Relaxed structures from a DFT study of these cases:
- tetrakis(dimethylamido)hafnium adsorbed on a full inhibitor layer of butylphosphonic acid (bound by BuPO3H2 → PC4H10O3* + ½ H2; 5.4 per nm²) on bare Co(0001)
- the reaction [C4H9O3P]H* + Hf(NMe2)4 → [C4H9O3P]Hf(NMe2)3* + HNMe2 (Hf(NMe2)4 = tetrakis(dimethylamido)hafnium) at a full inhibitor layer of butylphosphonic acid (bound by BuPO3H2 → PC4H10O3* + ½ H2; 5.4 per nm²) on bare Co(0001)
- the reaction Hf(NMe2)4 → Hf(NMe2)3* + NMe2* (Hf(NMe2)4 = tetrakis(dimethylamido)hafnium) at a full inhibitor layer of butylphosphonic acid (bound by BuPO3H2 → PC4H10O3* + ½ H2; 5.4 per nm²) on bare Co(0001)
- the reaction Hf(NMe2)4 → C8H23HfN4* + H* (by C-H scission; Hf(NMe2)4 = tetrakis(dimethylamido)hafnium) at a full inhibitor layer of butylphosphonic acid (bound by BuPO3H2 → PC4H10O3* + ½ H2; 5.4 per nm²) on bare Co(0001)
- tetrakis(dimethylamido)hafnium adsorbed on a full inhibitor layer of butylphosphonic acid (bound by BuPO3H2 → PC4H10O3* + ½ H2; 5.4 per nm²), less one molecule per cell, on bare Co(0001)
- the reaction [C4H9O3P]H* + Hf(NMe2)4 → [C4H9O3P]Hf(NMe2)3* + HNMe2 (Hf(NMe2)4 = tetrakis(dimethylamido)hafnium) at a full inhibitor layer of butylphosphonic acid (bound by BuPO3H2 → PC4H10O3* + ½ H2; 5.4 per nm²), less one molecule per cell, on bare Co(0001)
- the reaction Hf(NMe2)4 → C8H23HfN4* + H* (by C-H scission; Hf(NMe2)4 = tetrakis(dimethylamido)hafnium) at a full inhibitor layer of butylphosphonic acid (bound by BuPO3H2 → PC4H10O3* + ½ H2; 5.4 per nm²), less one molecule per cell, on bare Co(0001)
- the reaction Hf(NMe2)4 → Hf(NMe2)3* + NMe2* (Hf(NMe2)4 = tetrakis(dimethylamido)hafnium) at a full inhibitor layer of butylphosphonic acid (bound by BuPO3H2 → PC4H10O3* + ½ H2; 5.4 per nm²), less one molecule per cell, on bare Co(0001)

They can include metastable forms and reference structures, such as a clean host or a free molecule. Learned potentials proposed many of the starting structures, and made any amorphous part.

A slab (C40Co112H104HfN4O24P8, net moment 202.1 μB), relaxed in r2SCAN+rVV10 with the first 56 atoms held:
293
Lattice="13.0347 0 0 -6.5174 11.2884 0 0 0 35" pbc="T T F"
Co 3.724 0.537 6
Co 10.242 0.537 6
Co -0.466 1.344 6
Co 6.052 1.344 6
Co 1.862 2.15 6
Co 8.38 2.15 6
Co 4.19 2.957 6
Co 10.707 2.957 6
Co 0 3.763 6
Co 6.517 3.763 6
Co 2.328 4.569 6
Co 8.845 4.569 6
Co -1.862 5.375 6
Co 4.655 5.375 6
Co 0.465 6.182 6
Co 6.983 6.182 6
Co -3.724 6.988 6
Co 2.793 6.988 6
Co -1.397 7.794 6
Co 5.121 7.794 6
Co 0.931 8.601 6
Co 7.448 8.601 6
Co -3.259 9.407 6
Co 3.259 9.407 6
Co -0.931 10.213 6
Co 5.586 10.213 6
Co -5.121 11.02 6
Co 1.397 11.02 6
Co 5.121 0.269 8.001
Co 11.638 0.269 8.001
Co 0.931 1.075 8.001
Co 7.448 1.075 8.001
Co 3.259 1.881 8.001
Co 9.776 1.881 8.001
Co -0.931 2.688 8.001
Co 5.586 2.688 8.001
Co 1.397 3.494 8.001
Co 7.914 3.494 8.001
Co 3.724 4.3 8.001
Co 10.242 4.3 8.001
Co -0.465 5.107 8.001
Co 6.052 5.107 8.001
Co 1.862 5.913 8.001
Co 8.38 5.913 8.001
Co -2.328 6.719 8.001
Co 4.19 6.719 8.001
Co 0 7.526 8.001
Co 6.517 7.526 8.001
Co -4.19 8.332 8.001
Co 2.328 8.332 8.001
Co -1.862 9.138 8.001
Co 4.655 9.138 8.001
Co 0.466 9.945 8.001
Co 6.983 9.945 8.001
Co -3.724 10.751 8.001
Co 2.793 10.751 8.001
Co 10.248 0.536 10.028
Co -0.463 1.369 10.023
Co 6.058 1.353 10.021
Co 1.877 2.186 10.033
Co 8.387 2.183 10.026
Co 6.989 6.18 10.028
Co -3.722 7.013 10.023
Co 2.799 6.997 10.021
Co -1.382 7.831 10.033
Co 5.128 7.827 10.026
Co 3.708 0.535 10.081
Co 4.197 2.983 10.071
Co 10.74 2.98 10.07
Co 0.025 3.781 10.136
Co 6.541 3.774 10.071
Co 2.343 4.57 10.086
Co 8.871 4.56 10.08
Co -1.84 5.367 10.075
Co 4.673 5.357 10.062
Co 0.45 6.179 10.081
Co 0.938 8.627 10.071
Co 7.481 8.625 10.07
Co -3.234 9.425 10.135
Co 3.282 9.418 10.07
Co -0.915 10.215 10.087
Co 5.612 10.204 10.08
Co -5.099 11.011 10.075
Co 1.414 11.001 10.061
Co 11.668 0.268 11.91
Co 0.962 1.107 11.878
Co 7.474 1.084 11.886
Co 9.771 1.88 11.892
Co 8.41 5.912 11.91
Co 4.216 6.728 11.887
Co -2.297 6.751 11.877
Co 6.513 7.524 11.891
Co 5.144 0.317 11.954
Co 3.294 1.921 11.99
Co -0.96 2.654 12.043
Co 5.588 2.692 11.961
Co 6.104 5.145 12.011
Co 1.885 5.959 11.953
Co 0.036 7.565 11.991
Co -4.218 8.298 12.042
Co 2.329 8.337 11.96
Co 2.847 10.788 12.008
Co 1.401 3.488 12.092
Co 7.898 3.457 12.059
Co 10.243 4.33 12.069
Co 3.724 4.368 12.083
Co -0.476 5.115 12.126
Co -1.857 9.133 12.092
Co 4.64 9.1 12.059
Co 0.467 10.013 12.082
Co 6.984 9.973 12.07
Co -3.734 10.759 12.126
O 4.6 1.564 13.576
O 1.346 7.203 13.575
O 9.352 0.069 13.921
O 6.083 5.712 13.925
O -1.008 2.166 14.032
O 1.383 2.991 14.023
O -4.264 7.814 14.028
O -1.875 8.647 14.024
O 7.927 3.136 14.12
O 3.825 4.557 14.099
O 9.982 4.592 14.058
O -0.353 5.465 14.129
O 4.67 8.772 14.121
O 0.571 10.21 14.096
O 6.729 10.222 14.063
O -3.609 11.108 14.129
P 4.005 0.682 14.724
P 0.748 6.323 14.722
H 0.702 0.204 14.806
H 6.63 3.378 14.823
P 5.123 4.946 14.825
H 2.564 5.019 14.778
H -2.555 5.862 14.807
H 7.519 7.894 14.848
H 3.374 9.02 14.821
P 1.872 10.594 14.821
H -0.693 10.673 14.779
H 10.775 2.262 14.851
P 0.278 2.366 14.858
P 9.125 3.663 14.92
P -2.981 8.021 14.857
P 5.87 9.293 14.922
O 0.741 0.991 15.435
O 5.823 3.657 15.377
O 1.892 5.494 15.376
O -2.517 6.647 15.437
O 2.566 9.302 15.372
O -1.363 11.147 15.377
O 9.992 2.489 15.467
O 6.734 8.114 15.464
H 2.803 2.429 15.793
H -0.445 8.077 15.788
H 7.332 1.064 15.965
H 4.061 6.702 15.97
C 3.552 1.709 16.119
H -0.779 4.062 16.084
H 7.866 5.287 16.078
C 0.298 7.352 16.116
H -4.046 9.717 16.076
H 4.618 10.916 16.09
C 7.999 0.256 16.284
H 4.467 2.275 16.31
C 4.729 5.896 16.29
H 1.215 7.911 16.316
C -0.085 3.267 16.369
C 8.602 4.539 16.395
C -3.348 8.927 16.364
C 5.351 10.164 16.402
H 8.932 0.731 16.597
H 5.661 6.373 16.601
H 0.836 3.766 16.68
H 9.481 5.101 16.722
H -2.428 9.432 16.669
H 6.233 10.721 16.731
H 11.543 1.812 17.147
H 3.26 4.521 17.097
H 0.01 10.17 17.088
H 2.222 0.395 17.206
H -1.041 6.025 17.17
H 8.276 7.489 17.168
H 3.95 8.745 17.25
H 7.208 3.118 17.252
C 3.139 0.96 17.385
C 4.112 5.109 17.446
C -0.134 6.597 17.372
C 0.863 10.756 17.437
C -0.655 2.416 17.506
C -3.909 8.084 17.511
C 8.081 3.698 17.557
C 4.825 9.319 17.56
H 3.916 0.237 17.653
H 0.642 5.878 17.655
H 4.848 4.396 17.832
H 1.597 10.041 17.825
H 0.107 1.713 17.857
H 8.852 2.983 17.861
H -3.149 7.374 17.851
H 5.592 8.598 17.862
H 6.2 1.112 18.134
H 2.938 6.759 18.139
H -1.092 8.321 18.222
H 2.183 2.668 18.274
H -1.885 3.988 18.298
H -5.121 9.659 18.322
H 6.965 5.323 18.406
H 3.731 10.959 18.407
C -0.392 7.54 18.54
C 6.925 0.402 18.55
C 2.923 1.911 18.556
C 3.656 6.043 18.559
C -1.133 3.279 18.667
C 7.71 4.589 18.737
C -4.355 8.959 18.677
C 4.455 10.206 18.744
H 3.852 2.46 18.751
H 0.536 8.061 18.803
H 7.779 1.003 18.885
H 4.511 6.638 18.9
H -0.3 3.891 19.033
H 8.59 5.172 19.036
H -3.515 9.579 19.01
H 5.341 10.767 19.063
H 2.135 4.771 19.443
H -1.096 10.406 19.447
H 10.464 1.869 19.472
H -1.867 6.282 19.507
H 7.297 7.528 19.541
H 2.981 8.882 19.629
H 1.539 0.655 19.66
H 6.282 3.24 19.657
C 3.026 5.329 19.746
C -0.204 10.967 19.739
C 2.473 1.2 19.824
C 11.319 2.462 19.811
C -0.949 6.821 19.758
C 8.139 8.155 19.85
C 7.171 3.815 19.931
C 3.877 9.436 19.923
H -0.236 6.088 20.145
H 3.222 0.475 20.15
H -0.975 1.767 20.215
H 3.722 4.616 20.197
H 0.502 10.254 20.172
H 7.915 3.11 20.312
H -4.126 7.497 20.264
H 4.597 8.711 20.313
H 6.023 0.382 20.524
H 2.726 6.04 20.52
H 2.311 1.904 20.644
H 10.978 3.101 20.627
H -1.178 7.511 20.573
H 7.794 8.805 20.658
H 3.602 10.106 20.74
H 6.9 4.484 20.751
H 9.588 5.218 21.154
H 1.007 8.064 21.541
H -2.566 9.3 21.68
H -1.932 5.062 22.052
H 7.747 6.576 22.145
C 10.019 5.156 22.165
H -3.888 10.344 22.218
H -2.215 10.928 22.278
H 0.766 5.685 22.407
H 0.171 9.351 22.427
C -2.852 10.044 22.437
C 0.69 8.397 22.542
H 9.641 4.225 22.617
N -3.348 6.313 22.963
C 8.254 6.468 23.115
H 1.607 8.58 23.125
N -0.167 7.428 23.183
C 0.496 6.154 23.367
H 7.804 5.601 23.623
H 8.02 7.358 23.708
N -2.71 9.51 23.776
H -0.151 5.45 23.904
Hf -2.066 7.587 23.909
H 1.422 6.254 23.954
H -4.143 10.789 24.657
H 4.041 0.084 24.75
C -3.099 10.466 24.786
H -3.001 10.028 25.781
H 9.341 5.75 25.932
N -2.073 7.076 25.874
H -0.392 8.312 26.152
C -2.933 6.166 26.595
C -1.036 7.633 26.721
H -2.366 5.326 27.026
H -0.391 6.851 27.15
H -3.446 6.667 27.429
H -1.459 8.205 27.559

A slab (C40Co112H104HfN4O24P8, net moment 202.1 μB), relaxed in r2SCAN+rVV10 with the first 56 atoms held:
293
Lattice="13.0347 0 0 -6.5174 11.2884 0 0 0 35" pbc="T T F"
Co 3.724 0.537 6
Co 10.242 0.537 6
Co -0.466 1.344 6
Co 6.052 1.344 6
Co 1.862 2.15 6
Co 8.38 2.15 6
Co 4.19 2.957 6
Co 10.707 2.957 6
Co 0 3.763 6
Co 6.517 3.763 6
Co 2.328 4.569 6
Co 8.845 4.569 6
Co -1.862 5.375 6
Co 4.655 5.375 6
Co 0.465 6.182 6
Co 6.983 6.182 6
Co -3.724 6.988 6
Co 2.793 6.988 6
Co -1.397 7.794 6
Co 5.121 7.794 6
Co 0.931 8.601 6
Co 7.448 8.601 6
Co -3.259 9.407 6
Co 3.259 9.407 6
Co -0.931 10.213 6
Co 5.586 10.213 6
Co -5.121 11.02 6
Co 1.397 11.02 6
Co 5.121 0.269 8.001
Co 11.638 0.269 8.001
Co 0.931 1.075 8.001
Co 7.448 1.075 8.001
Co 3.259 1.881 8.001
Co 9.776 1.881 8.001
Co -0.931 2.688 8.001
Co 5.586 2.688 8.001
Co 1.397 3.494 8.001
Co 7.914 3.494 8.001
Co 3.724 4.3 8.001
Co 10.242 4.3 8.001
Co -0.465 5.107 8.001
Co 6.052 5.107 8.001
Co 1.862 5.913 8.001
Co 8.38 5.913 8.001
Co -2.328 6.719 8.001
Co 4.19 6.719 8.001
Co 0 7.526 8.001
Co 6.517 7.526 8.001
Co -4.19 8.332 8.001
Co 2.328 8.332 8.001
Co -1.862 9.138 8.001
Co 4.655 9.138 8.001
Co 0.466 9.945 8.001
Co 6.983 9.945 8.001
Co -3.724 10.751 8.001
Co 2.793 10.751 8.001
Co 10.248 0.535 10.026
Co -0.464 1.368 10.023
Co 6.058 1.353 10.021
Co 1.876 2.187 10.034
Co 8.386 2.179 10.024
Co 6.99 6.179 10.027
Co -3.722 7.012 10.022
Co 2.8 6.997 10.021
Co -1.382 7.832 10.035
Co 5.127 7.823 10.023
Co 3.708 0.535 10.079
Co 4.197 2.981 10.073
Co 10.738 2.98 10.069
Co 0.025 3.78 10.135
Co 6.538 3.773 10.069
Co 2.343 4.571 10.084
Co 8.87 4.561 10.08
Co -1.841 5.368 10.072
Co 4.672 5.357 10.061
Co 0.449 6.179 10.078
Co 0.939 8.626 10.072
Co 7.479 8.625 10.069
Co -3.234 9.425 10.133
Co 3.28 9.417 10.068
Co -0.916 10.215 10.085
Co 5.611 10.205 10.079
Co -5.1 11.013 10.073
Co 1.413 11.002 10.061
Co 11.667 0.268 11.911
Co 0.961 1.108 11.877
Co 7.473 1.083 11.886
Co 9.771 1.88 11.892
Co 8.409 5.912 11.911
Co 4.215 6.727 11.886
Co -2.296 6.752 11.876
Co 6.513 7.525 11.89
Co 5.141 0.315 11.953
Co 3.294 1.919 11.99
Co -0.962 2.654 12.041
Co 5.589 2.691 11.964
Co 6.103 5.142 12.009
Co 1.884 5.958 11.951
Co 0.036 7.563 11.989
Co -4.22 8.299 12.038
Co 2.33 8.336 11.964
Co 2.844 10.786 12.006
Co 1.4 3.488 12.091
Co 7.898 3.458 12.057
Co 10.242 4.328 12.067
Co 3.726 4.368 12.082
Co -0.475 5.116 12.126
Co -1.858 9.133 12.089
Co 4.639 9.102 12.057
Co 0.467 10.013 12.082
Co 6.981 9.971 12.069
Co -3.735 10.759 12.125
O 4.603 1.557 13.577
O 1.354 7.199 13.574
O 9.344 0.083 13.916
O 6.085 5.71 13.923
O -1.007 2.164 14.029
O 1.384 2.987 14.02
O -4.262 7.798 14.023
O -1.878 8.646 14.023
O 7.933 3.133 14.117
O 3.828 4.552 14.099
O 9.987 4.591 14.056
O -0.347 5.462 14.129
O 4.667 8.773 14.119
O 0.569 10.211 14.095
O 6.73 10.22 14.061
O -3.613 11.107 14.127
P 4.004 0.676 14.723
P 0.755 6.319 14.722
H 0.704 0.206 14.808
H 6.638 3.372 14.816
P 5.128 4.939 14.823
H 2.568 5.013 14.781
H -2.542 5.862 14.81
H 7.516 7.884 14.84
H 3.375 9.03 14.818
P 1.869 10.603 14.818
H -0.697 10.665 14.78
H 10.776 2.26 14.851
P 0.278 2.365 14.856
P 9.129 3.664 14.918
P -2.982 8.016 14.855
P 5.87 9.29 14.918
O 0.738 0.991 15.437
O 5.828 3.648 15.369
O 1.897 5.488 15.378
O -2.51 6.647 15.44
O 2.569 9.316 15.372
O -1.369 11.136 15.378
O 9.996 2.491 15.468
O 6.732 8.107 15.455
H 2.808 2.428 15.793
H -0.438 8.076 15.778
H 7.322 1.07 15.965
H 4.065 6.687 15.985
C 3.553 1.704 16.119
H -0.784 4.061 16.077
H 7.867 5.286 16.075
C 0.306 7.353 16.111
H -4.061 9.709 16.065
H 4.622 10.91 16.093
C 7.994 0.266 16.282
H 4.47 2.265 16.313
C 4.74 5.883 16.294
H 1.221 7.915 16.308
C -0.087 3.271 16.365
C 8.605 4.541 16.391
C -3.362 8.923 16.358
C 5.355 10.156 16.402
H 8.927 0.746 16.589
H 5.674 6.363 16.596
H 0.831 3.774 16.676
H 9.483 5.106 16.714
H -2.446 9.433 16.667
H 6.237 10.711 16.732
H 11.547 1.808 17.14
H 3.27 4.522 17.119
H 0.01 10.183 17.097
H 2.217 0.388 17.196
H -1.027 6.023 17.173
H 8.261 7.483 17.156
H 3.95 8.738 17.246
H 7.211 3.129 17.264
C 3.131 0.954 17.382
C -0.127 6.608 17.372
C 0.869 10.765 17.439
C -0.657 2.418 17.501
C 4.144 5.086 17.452
C -3.927 8.079 17.503
C 8.091 3.704 17.559
C 4.828 9.308 17.556
H 3.908 0.232 17.657
H 0.656 5.904 17.673
H 4.878 4.351 17.802
H -3.167 7.371 17.846
H 1.606 10.046 17.816
H 0.108 1.72 17.855
H 8.861 2.983 17.855
H 5.594 8.583 17.853
H 6.22 1.122 18.158
H 3.017 6.735 18.227
H -1.108 8.339 18.182
H 2.182 2.674 18.253
H -1.897 3.985 18.288
H -5.131 9.666 18.305
H 6.994 5.333 18.422
H 3.742 10.946 18.414
C 2.904 1.906 18.55
C -0.405 7.569 18.521
C 6.948 0.408 18.562
C 3.744 6.004 18.601
C -1.146 3.277 18.661
C 7.742 4.598 18.743
C -4.38 8.953 18.666
C 4.464 10.19 18.746
H 3.836 2.44 18.766
H 0.516 8.103 18.783
H 7.808 1.005 18.888
H 4.619 6.584 18.915
H -0.319 3.89 19.039
H 8.629 5.18 19.025
H -3.536 9.56 19.016
H 5.353 10.748 19.065
H 10.456 1.846 19.435
H 2.24 4.743 19.531
H -1.886 6.331 19.505
H 7.23 7.547 19.505
H -1.071 10.419 19.474
H 1.473 0.675 19.622
H 2.986 8.87 19.629
H 6.326 3.258 19.695
C -0.969 6.874 19.749
C 2.414 1.202 19.806
C 11.296 2.449 19.792
C 3.161 5.27 19.799
C 8.083 8.151 19.826
C -0.17 10.972 19.756
C 3.887 9.416 19.922
C 7.223 3.831 19.95
H 3.141 0.461 20.149
H -0.997 1.762 20.207
H 3.863 4.528 20.19
H -0.259 6.148 20.156
H -4.202 7.469 20.239
H 0.536 10.251 20.177
H 7.971 3.124 20.319
H 4.603 8.683 20.304
H 6.073 0.386 20.547
H -1.201 7.584 20.547
H 2.248 1.909 20.623
H 10.932 3.079 20.605
H 2.924 5.963 20.609
H 7.747 8.803 20.636
H 3.62 10.082 20.746
H 6.968 4.505 20.772
H 9.606 5.288 21.244
H 1.325 7.688 21.267
H -3.004 9.099 21.752
H -2.211 10.678 21.85
H -1.831 4.98 21.935
C -2.877 5.165 22.189
H 0.894 5.326 22.186
C 1.18 8.031 22.304
H 0.789 9.049 22.267
C -2.771 9.928 22.426
H 8.048 6.795 22.482
H 9.759 4.26 22.675
H -3.724 10.395 22.724
H 2.176 8.063 22.773
N -2.994 6.328 23.035
N 0.274 7.175 23.032
C 0.773 5.822 23.162
C 8.663 6.618 23.377
N -2.012 9.467 23.57
H 1.75 5.792 23.669
H 0.084 5.207 23.756
H 8.195 5.796 23.941
Hf -1.55 7.508 23.858
H 5.428 0.038 23.975
H 8.597 7.522 23.996
C -1.694 10.553 24.473
H -2.602 11.046 24.854
H -1.13 10.187 25.334
N -1.379 7.158 25.861
H 0.608 7.834 25.947
H -3.311 6.378 26.131
C -0.17 7.439 26.607
C -2.409 6.597 26.708
H 0.23 6.535 27.09
H -2.082 5.656 27.178
H -0.344 8.18 27.402
H -2.689 7.284 27.52

A slab (C36Co112H94HfN4O21P7, net moment 201.9 μB), relaxed in r2SCAN+rVV10 with the first 56 atoms held:
275
Lattice="13.0347 0 0 -6.5174 11.2884 0 0 0 32.5" pbc="T T F"
Co 3.724 0.537 6
Co 10.242 0.537 6
Co -0.466 1.344 6
Co 6.052 1.344 6
Co 1.862 2.15 6
Co 8.38 2.15 6
Co 4.19 2.957 6
Co 10.707 2.957 6
Co 0 3.763 6
Co 6.517 3.763 6
Co 2.328 4.569 6
Co 8.845 4.569 6
Co -1.862 5.375 6
Co 4.655 5.375 6
Co 0.465 6.182 6
Co 6.983 6.182 6
Co -3.724 6.988 6
Co 2.793 6.988 6
Co -1.397 7.794 6
Co 5.121 7.794 6
Co 0.931 8.601 6
Co 7.448 8.601 6
Co -3.259 9.407 6
Co 3.259 9.407 6
Co -0.931 10.213 6
Co 5.586 10.213 6
Co -5.121 11.02 6
Co 1.397 11.02 6
Co 5.121 0.269 8.001
Co 11.638 0.269 8.001
Co 0.931 1.075 8.001
Co 7.448 1.075 8.001
Co 3.259 1.881 8.001
Co 9.776 1.881 8.001
Co -0.931 2.688 8.001
Co 5.586 2.688 8.001
Co 1.397 3.494 8.001
Co 7.914 3.494 8.001
Co 3.724 4.3 8.001
Co 10.242 4.3 8.001
Co -0.465 5.107 8.001
Co 6.052 5.107 8.001
Co 1.862 5.913 8.001
Co 8.38 5.913 8.001
Co -2.328 6.719 8.001
Co 4.19 6.719 8.001
Co 0 7.526 8.001
Co 6.517 7.526 8.001
Co -4.19 8.332 8.001
Co 2.328 8.332 8.001
Co -1.862 9.138 8.001
Co 4.655 9.138 8.001
Co 0.466 9.945 8.001
Co 6.983 9.945 8.001
Co -3.724 10.751 8.001
Co 2.793 10.751 8.001
Co 10.255 0.542 10.025
Co -0.463 1.37 10.03
Co 6.068 1.356 10.04
Co 1.873 2.181 10.044
Co 2.807 6.989 10.033
Co -1.384 7.807 10.022
Co 5.13 7.818 10.038
Co 7.472 8.627 10.034
Co -3.237 9.441 10.037
Co 3.736 0.535 10.068
Co 8.383 2.182 10.051
Co 4.201 2.989 10.051
Co 10.732 2.979 10.059
Co 0.021 3.775 10.139
Co 6.541 3.784 10.08
Co 2.343 4.567 10.103
Co 8.852 4.577 10.111
Co -1.832 5.381 10.076
Co 4.678 5.361 10.081
Co 0.465 6.174 10.076
Co 7.007 6.178 10.051
Co -3.716 6.992 10.051
Co 0.942 8.627 10.055
Co 3.285 9.413 10.057
Co -0.9 10.238 10.061
Co 5.611 10.201 10.084
Co -5.101 11.011 10.077
Co 1.404 11.015 10.08
Co 11.666 0.253 11.915
Co 0.936 1.078 11.888
Co 3.269 1.907 11.921
Co 9.785 1.892 11.92
Co 5.582 2.695 11.94
Co 4.228 6.735 11.911
Co -2.296 6.777 11.949
Co 6.577 7.533 11.887
Co -4.162 8.369 11.93
Co -1.867 9.158 11.927
Co 5.16 0.326 11.993
Co 7.513 1.085 11.981
Co 10.256 4.334 12.004
Co 6.094 5.171 12.049
Co 1.878 5.964 11.967
Co 0.008 7.565 11.964
Co 2.321 8.34 11.955
Co 2.834 10.779 11.97
Co -0.968 2.65 12.066
Co 1.393 3.473 12.112
Co 7.874 3.482 12.067
Co 3.711 4.335 12.09
Co -0.476 5.098 12.098
Co 8.461 5.958 12.075
Co 4.623 9.107 12.081
Co 6.986 9.937 12.082
Co 0.431 9.955 12.069
Co -3.719 10.781 12.089
O 8.756 0.536 13.64
O 1.263 7.175 13.571
O 9.568 5.256 13.746
O 5.064 1.032 13.867
O 5.934 5.708 14.042
O 6.841 10.05 14.023
O 2.745 0.002 14.06
O -1.004 2.266 14.096
O 1.403 3.057 14.068
O 3.666 4.569 14.138
O -0.465 5.415 14.101
O 0.51 10.06 14.132
O 7.908 3.417 14.151
O 4.616 8.839 14.166
H 10.863 2.892 14.733
P 0.577 6.341 14.693
H 6.412 7.025 14.715
P 1.641 10.9 14.724
P 4.077 0.277 14.757
H 1.395 0.509 14.836
H 6.581 3.415 14.81
P 9.036 4.242 14.78
H 3.42 9.51 14.788
H -0.884 10.083 14.798
P 0.308 2.416 14.899
P 4.966 4.855 14.877
H 2.357 5.085 14.91
P 5.952 9.167 14.867
O 6.691 7.832 15.249
O -1.802 10.196 15.205
O 10.153 3.322 15.34
O 5.683 3.529 15.289
O 0.787 1.026 15.438
H -0.944 7.968 15.436
O 2.732 9.998 15.369
O 1.705 5.598 15.483
H 6.837 1.283 15.715
H 3.175 2.079 15.938
C -0.112 7.444 15.913
H 7.697 5.777 16.003
C 7.621 0.621 16.092
H 3.945 6.549 16.148
H 0.665 8.188 16.123
C 3.794 1.229 16.246
H -0.643 4.141 16.185
H 5.123 10.916 16.163
H 8.482 1.255 16.336
C 8.509 5.099 16.265
C -0.052 3.262 16.441
C 4.606 5.717 16.406
C 5.633 9.985 16.426
H 4.761 1.652 16.528
H 9.355 5.735 16.551
H 0.899 3.624 16.843
H 5.544 6.158 16.755
H 6.603 10.284 16.834
H 11.359 1.954 17.028
H -1.418 6.102 16.985
H 3.955 8.727 16.976
H 7.279 3.538 17.108
H 3.105 4.334 17.124
H -0.274 10.572 17.086
H -4.26 11.258 17.111
C -0.576 6.769 17.203
C 0.643 11.122 17.319
C 3.168 0.487 17.425
C 8.116 4.169 17.417
C -0.787 2.409 17.477
C 3.988 4.856 17.504
C 4.82 9.197 17.452
H 8.949 3.498 17.649
H 0.223 6.137 17.608
H 1.4 10.376 17.58
H -0.145 1.585 17.804
H 4.702 4.081 17.806
H -1.763 8.446 17.819
H -2.655 11.005 17.778
H 5.43 8.387 17.866
H 2.193 2.247 18.148
H 3.789 10.952 18.109
H 6.206 1.526 18.231
C -0.993 7.795 18.249
H -1.86 4.061 18.328
H 6.945 5.675 18.396
H 2.897 6.482 18.372
C 6.926 0.749 18.511
H -0.137 8.442 18.471
C 2.838 1.459 18.552
H -4.435 7.801 18.562
H -5.25 9.367 18.557
C 4.323 10.111 18.567
H 7.859 1.276 18.739
C -1.213 3.247 18.677
C 7.718 4.946 18.666
C 3.591 5.702 18.708
H 3.76 1.962 18.872
H 8.574 5.535 19.017
H -3.55 9.26 19.034
H -0.33 3.731 19.112
H 4.477 6.227 19.086
C -4.513 8.756 19.1
H 2.523 9.015 19.065
H 5.184 10.553 19.085
H 10.208 1.956 19.332
H -2.374 6.531 19.348
H 1.237 0.313 19.467
H 6.339 3.479 19.475
H 2.047 4.39 19.477
C -1.499 7.159 19.535
C 3.41 9.415 19.566
H -1.062 10.846 19.587
C 6.437 0.014 19.748
C 11.102 2.436 19.744
C 2.162 0.82 19.756
C 7.21 4.057 19.793
C 2.953 4.891 19.827
H -0.731 6.528 19.992
H 0.611 10.503 20.025
H 11.745 1.644 20.136
H 7.978 3.348 20.113
H 6.054 8.543 20.122
H 3.908 8.575 20.056
H 2.81 0.076 20.229
H 3.634 4.118 20.193
H 6.812 6.939 20.202
H -1.79 7.917 20.267
H 3.074 10.104 20.344
H 1.911 1.569 20.511
N -4.89 8.577 20.478
H 6.353 0.689 20.601
H 10.79 3.061 20.583
C 6.838 7.954 20.616
H 6.915 4.643 20.666
H 2.68 5.524 20.673
H 6.163 10.587 21.442
H 6.547 7.869 21.677
H 8.531 5.961 21.833
H -0.538 9.745 22.047
H 4.691 0.695 22.109
Hf -4.322 9.033 22.364
C 6.163 10.85 22.502
H -0.339 0.66 22.57
N -2.567 10.052 22.589
H -1.384 8.316 22.662
C 4.043 0.189 22.839
H 3.056 0.652 22.785
C -1.285 9.398 22.774
C 8.821 5.944 22.886
H 5.205 10.514 22.932
H 9.751 5.359 22.962
N -5.736 10.263 23.177
H 8.048 5.393 23.445
N -4.034 7.288 23.387
H 4.46 0.393 23.838
H -0.876 9.596 23.777
C -5.706 10.617 24.58
H 0.852 0.42 24.72
C -3.59 7.291 24.765
H -2.655 6.724 24.886
H -3.395 8.311 25.11
H -4.823 10.195 25.07
H 6.444 10.251 25.121
H 8.702 6.845 25.443
